Computed values

- m-ZrO2 (-111) slab in vacuum (P21/c, 6 cation layers), each face with 2 H2O taken up, 2 Al-for-Zr substitution plus 1 O vacancy per 44 Å² cell, subsurface dopants in the second cation layer: LDA on r2SCAN+rVV10 geometries (remark: not checked against measurements; sensitive to the arrangement of H) vacuum-level offset of the doped film minus that of the undoped film (dopant-side face relative to the opposite face) -0.31 eV
- amorphous In-Ga mixed oxide with a molar In-to-Ga ratio of 1:2, Ga atom (bonded to 4 O; 2.33 Å from the defect) at interstitial H (charge -1; as a hydroxyl; nearest metals Ga at 2.3 Å, Ga at 2.4 Å, Ga at 2.6 Å, Ga at 3.0 Å and In at 3.3 Å): HSE06 on r2SCAN geometries (remark: such values missed their lab check; a learned potential made the glass; metals trap two of the electrons, and in HSE06 such forms are almost never as stable as charge +1) C_Q(⁷¹Ga) -19.7 MHz
- interstitial Ga near the interface of amorphous SiO2 on amorphous InGaZnO4 (model 2), host a-SiO2, depth from interface 2: 2.3 Å, bonded neighbors: 5 O at q = +3, 1 O at q = +1: TASK (remark: one site in one model; a metastable level in HSE06; its depth differs with its charge; the same calculation in HSE06 missed its lab check) thermodynamic transition level ε(+2/+1) relative to the valence band maximum of amorphous InGaZnO4 1.28 eV
- w-aluminum nitride, Sr replacing Al, charge +1, spin 1, about Cs symmetry, nucleus: N with 3 Al at 1.90 to 1.94 Å and 1 Sr at 2.30 Å, with the most spin, mean of 2 alike: r2SCAN on HSE06 geometries (remark: in a test radical the isotropic part was over 25% off the all-electron value) isotropic ¹⁴N hfcc 21.9 MHz, axial part b of the ¹⁴N hyperfine interaction (A∥ = a_iso + 2b) 17.1 MHz
- amorphous phase of In-Ga-Zn-O with 3:1:2 cation stoichiometry, O atom (neighbours Zn at 2.03 Å (which has 3 O), In at 2.15 Å (5 O), Zn at 2.16 Å (4 O), In at 2.26 Å (5 O); 2.55 Å from the defect) at an O vacancy holding one H (charge -1; as H on metal; the missing O was bonded to 1 In and 3 Zn; nearest metals Zn at 1.7 Å, Zn at 1.9 Å, In at 2.0 Å, Zn at 2.1 Å and Zn at 3.3 Å): LAK on r2SCAN geometries (remark: such values missed their lab check; a learned potential made the glass; it may ionize in a larger cell; metals trap two of the electrons, and in HSE06 such forms are almost never as stable as charge +1) ¹⁷O quadrupole coupling C_Q (eQV_zz/h) 4.48 MHz, η (EFG) 0.23
- aqueous Si-N bond scission in Si(SiH3)3-NHSiH3, a silicon-rich nitride cluster, by HF, 1 M etchant, 3 more waters treated explicitly, associative channel: ωB97M-V/C-PCM//B3LYP-D4 (remark: this method missed its lab check; the change with temperature is unreliable; ωB97M-V's Si-N barriers are far below those from measured etch rates) log10 of the reaction rate per bond in 1/s from the Eyring equation at 80 °C with 1 M etchant 2.3
- OH-terminated α-cristobalite SiO2(101), 4.9 single SiOH/nm², reaction O-Zr(C5H5)(NMe2)2* + OH → O-Zr(C5H5)(NMe2)(OH)* + NMe2 (ligand's substitution by a radical; following O-H* + ZrCp(NMe2)3 → O-Zr(C5H5)(NMe2)2* + HNMe2; the grafted Zr is bonded to one O of the surface), 1.63 nm² surface cell: ωB97M-V//r2SCAN+rVV10 (remark: not checked against measurements) reaction energy after desorption of the gaseous product, relative to the separated reactants -1.60 eV
- zincblende gallium arsenide, Be hopping between interstitial positions, path: the lowest for long-range travel, charge +2: DFT-PBEsol barrier height for migration 0.63 eV